Simulation summary

VZrCN in R-3m, neutral carbon vacancy (Vac_{C}), supercell of 32 atoms by DFT-PBEsol (remark: doubtful: the average over energy may be far from the value at the Fermi level itself, and can even change the other way) => DOS near E_F (about ±0.4 eV) 0.467 states/eV per atom
alpha-Ta₂C, germanium atom occupying a tantalum lattice site (Ge_{Ta}), on 1 of 18 sublattice sites by OFR2 => DOS near E_F (about ±0.4 eV) 0.268 states/eV per atom